Q: What does r2SCAN meta-GGA give for O substituting for N at the Σ3 (111)[1-10] symmetric tilt grain boundary in rock-salt TiN (preferred segregation site, areal solute density 1/0.70 nm⁻²)?
A: The shortest O-Ti distance from the solute is 2.17 Å, the shortest O-N distance from the solute is 2.59 Å, the Bader charge of the O solute is -1.44 e and the Voronoi volume of the O solute is 10.3 Å³.